Computed values

| Compound | Case | Functional | Highest ν_harm [cm^-1] |
|---|---|---|---|
| Ba(HO₂)(H₂O)₈⁺ (aq) | capped square antiprismatic, singlet, ligand bound by 1 OH, protonated at coordinated O; ligand, in any protonation state: peroxide | B3LYP-D4/C-PCM with no outer waters | 3851 |
| VO(C₂HO₄)(C₂H₂O₄)(OH)(H₂O)₂⁺ (aq) | distorted octahedral, singlet, ligand bound by 2 carboxyl O, protonated at carboxyl O ×3; ligand, in any protonation state: oxalate | B3LYP-D4/C-PCM with no outer waters | 3786 |
| aqueous [WOCl(OH)4]²⁻ | octahedral, doublet | B3LYP-D4/C-PCM with no outer waters | 3822 |
| Hg(C₂HO₄)(H₂O)₅⁺ (aq) | octahedral, singlet, ligand bound by 1 carboxyl O, protonated at carboxyl O; ligand, in any protonation state: oxalate | B3LYP-D4/C-PCM with no outer waters | 3823 |
| Pd(C₂H₈N₂)(OH)(H₂O)⁺ (aq) | square planar, singlet, ligand bound by 2 amine N; ligand, in any protonation state: ethylenediamine | B3LYP-D4/C-PCM with no outer waters | 3800 |
| aqueous [Au(SO4)2]³⁻ | linear, singlet, ligand bound by 2 sulfuryl O; ligand, in any protonation state: sulfate | B3LYP-D4/C-PCM with no outer waters | 1117 |
| aqueous [La(C2H4NO2)(OH)(H2O)7]⁺ | tricapped trigonal prismatic, singlet, ligand bound by 1 carboxyl O; ligand, in any protonation state: glycinate | B3LYP-D4/C-PCM with no outer waters | 3840 |
| [Ti(C₃H₂O₄)₂(OH)(H₂O)]- in aqueous media | octahedral, singlet, ligand bound by 4 carboxyl O; ligand, in any protonation state: malonate | B3LYP-D4/C-PCM with no outer waters | 3821 |
| [Ge(C₃H₄O₃)(OH)₃]- in aqueous media | trigonal bipyramidal, singlet, ligand bound by 1 alcohol O and 1 carboxyl O; ligand, in any protonation state: L-lactate | B3LYP-D4/C-PCM with no outer waters | 3805 |
| aqueous [Fe(C10H13N2O8)(H2O)] | distorted octahedral, sextet, ligand bound by 2 amine N and 3 carboxyl O, protonated at carboxyl O; ligand, in any protonation state: ethylenediaminetetraacetate | B3LYP-D4/C-PCM with no outer waters | 3774 |
| aqueous [As(H3SiO4)2(OH)] | trigonal pyramidal, singlet, ligand bound by 2 O, protonated at O ×6; ligand, in any protonation state: silicate | B3LYP-D4/C-PCM with no outer waters | 3814 |
| [Y(SO₄)(OH)(H₂O)₆] species in an aqueous medium | dodecahedral, singlet, ligand bound by 1 sulfuryl O; ligand, in any protonation state: sulfate | B3LYP-D4/C-PCM with no outer waters | 3840 |
| [As(H₂SiO₄)(OH)₂]- in aqueous media | trigonal pyramidal, singlet, ligand bound by 1 O, protonated at O ×2; ligand, in any protonation state: silicate | B3LYP-D4/C-PCM with no outer waters | 3822 |
| aqueous [PtCl(OH)2(H2O)]⁻ | square planar, singlet | B3LYP-D4/C-PCM with no outer waters | 3786 |
| [Bi(NH₃)₃(H₂O)₅]3+ (solvent: water) | distorted dodecahedral, singlet | B3LYP-D4/C-PCM with no outer waters | 3843 |
| [VF₄(OH)(H₂O)]- in aqueous media | octahedral, one unpaired electron | B3LYP-D4/C-PCM with no outer waters | 3830 |
| aqueous [Co(H2PO4)3(H2O)3]⁻ | octahedral, quartet, ligand bound by 3 phosphoryl O, protonated at phosphoryl O ×6; ligand, in any protonation state: phosphate | B3LYP-D4/C-PCM with no outer waters | 3829 |
| [Sr(C₃H₂O₄)(H₂O)₇] species in an aqueous medium | square antiprismatic, singlet, ligand bound by 1 carboxyl O; ligand, in any protonation state: malonate | B3LYP-D4/C-PCM with no outer waters | 3849 |
| [Ge(C₂O₄)(H₂O)] species in an aqueous medium | distorted trigonal pyramidal, singlet, ligand bound by 2 carboxyl O; ligand, in any protonation state: oxalate | B3LYP-D4/C-PCM with no outer waters | 3770 |
| [Cu(C₈H₄O₄)(H₂O)₅] species in an aqueous medium | octahedral, doublet, ligand bound by 1 carboxyl O; ligand, in any protonation state: phthalate | B3LYP-D4/C-PCM with no outer waters | 3844 |